First-principles data

amorphous Al2O3 with 7.2 OH per nm², reaction [C2H3O2]* + AlMe3 → Me* + [C2H3O2]AlMe2* (AlMe3 = trimethylaluminium) at a full inhibitor layer of acetic acid (bound by AcOH + OH* → C2H3O2* + H2O; 5.4 per nm²), 1.11 nm² cell
functional: HSE06-D3(BJ)//r2SCAN+rVV10
remark: not checked against measurements; from a constrained structure, not a true saddle; one patch of a glass that a learned potential made; the reference layer relaxed to a lower form; the slab has a lower form
ETS relative to the separated reactants: 0.76 eV
energy barrier with respect to the adsorbed state: 2.04 eV

methylated amorphous SiO2 with 2.8 × 10¹⁴ Si-CH3/cm² and 1.4 × 10¹⁴ OH/cm² (SiOCH model), reaction Ru(tmm)(CO)3 → Ru(tmm)(CO)2* + CO (Ru(tmm)(CO)3 = tricarbonyl(trimethylenemethane)ruthenium) at a full inhibitor layer of benzoic acid (bound by PhCOOH + OH* → C7H5O2* + H2O; 0.7 per nm²), cell footprint 1.45 nm²
functional: ωB97M-V//r2SCAN+rVV10
remark: not checked against measurements; one patch of a glass that a learned potential made; the slab may have a lower form
ETS relative to the separated reactants: 0.90 eV
energy barrier with respect to the adsorbed state: 1.55 eV
ΔETS = ETS(with inhibitor) − ETS(without inhibitor), best site on each surface: -0.22 eV
ΔEr for forming the adsorbed products from the non-interacting reactants: 0.39 eV
energy of the separated products relative to the separated reactants: 0.74 eV

clean (100) surface of TiN, reaction [C4H9S]* + Ru(dmbd)(CO)3 → [C4H9S]Ru(dmbd)(CO)2* + CO (Ru(dmbd)(CO)3 = tricarbonyl(2,3-dimethylbutadiene)ruthenium) at a full inhibitor layer of butanethiol (bound by BuSH → C4H9S* + ½ H2; 5.6 per nm²), less one molecule per cell,, cell footprint 1.78 nm²
functional: r2SCAN+rVV10
remark: not checked against measurements; from a constrained structure, not a true saddle; the reference layer relaxed to a lower form
ETS relative to the separated reactants: 2.23 eV

clean Ru(0001), reaction [C2H2N3]H* + HfCl4 → [C2H2N3]HfCl3* + HCl at a full inhibitor layer of 1,2,4-triazole (bound by triazole → C2H3N3*; 3.8 per nm²), cell footprint 1.57 nm²
functional: optB88-vdW//r2SCAN+rVV10
remark: not checked against measurements; from a constrained structure, not a true saddle; the true top may be higher
ETS relative to the separated reactants: -0.69 eV
energy barrier with respect to the adsorbed state: 1.65 eV

amorphous HfO2 with 6.7 OH per nm², reaction O-H* + Hf(NMe2)4 → O-Hf(NMe2)3* + HNMe2 (Hf(NMe2)4 = tetrakis(dimethylamido)hafnium) at a full inhibitor layer of CF3COOH (bound by CF3COOH + OH* → C2O2F3* + H2O; 4.2 per nm²), less one molecule per cell,, 1.19 nm² cell
functional: r2SCAN+rVV10
remark: not checked against measurements; from a constrained structure, not a true saddle; one patch of a glass that a learned potential made
ETS relative to the separated reactants: -0.52 eV
energy barrier with respect to the adsorbed state: 0.44 eV
ΔETS = ETS(with inhibitor) − ETS(without inhibitor), best site on each surface: 1.54 eV

amorphous Si3N4, surface groups: 4.3 NH2/nm² + 4.3 NH/nm², reaction [C2H3O2]* + HfCp2Me2 → Me* + [C2H3O2]Hf(C5H5)2Me (HfCp2Me2 = bis(cyclopentadienyl)dimethylhafnium) at a full inhibitor layer of acetic acid (bound by AcOH + NH2* → C2H3O2* + NH3; 4.3 per nm²), cell footprint 1.16 nm²
functional: optB88-vdW//r2SCAN+rVV10
remark: not checked against measurements; from a constrained structure, not a true saddle; its edge-sharing tetrahedra may be unusually reactive; one patch of a glass that a learned potential made; other bonds change too; the slab has a lower form; the true top may be higher
ETS relative to the separated reactants: 1.43 eV
energy barrier with respect to the adsorbed state: 2.50 eV

clean W(110), reaction Hf(NEtMe)4 → Hf(NEtMe)3* + NEtMe* (Hf(NEtMe)4 = tetrakis(ethylmethylamido)hafnium) at a full inhibitor layer of 3-hexyne (bound by hexyne → C6H9* + ½ H2; 3.4 per nm²), cell footprint 1.48 nm²
functional: r2SCAN+rVV10
remark: not checked against measurements; from a constrained structure, not a true saddle
ETS relative to the separated reactants: 4.90 eV
energy barrier with respect to the adsorbed state: 5.74 eV
ΔETS = ETS(with inhibitor) − ETS(without inhibitor), best site on each surface: 8.16 eV

amorphous SiOCN with 11 at.% H (Si40O40N18C10H14 model), reaction Si-C + H2 → Si-H + H-C of one molecule with one Si-C bond, attack on Si bonded to 3 O and 1 C, cleaving one 1.98 Å bond to C that carries 2 H and 2 Si, at 101°, 102° and 140° to that bond, site chosen for low product energy
functional: r2SCAN+rVV10
remark: barely checked against measurements; the glass is a bond-switching model; other bonds change too; probably about 0.2 eV too low, to judge by coupled cluster on molecules
reaction barrier measured from the free molecule and the empty glass: 1.99 eV
activation energy Ea from the lowest-energy pre-reaction state at the bond: 2.12 eV

bare Cu(111), reaction [C5H4N]* + MoO2Cl2 → Cl* + [C5H4N]MoO2Cl* at a full inhibitor layer of pyridine (bound by pyridine → C5H4N* + ½ H2; 4.7 per nm²), 1.48 nm² cell
functional: rev-vdW-DF2//r2SCAN+rVV10
remark: not checked against measurements; from a constrained structure, not a true saddle
ETS relative to the separated reactants: 0.75 eV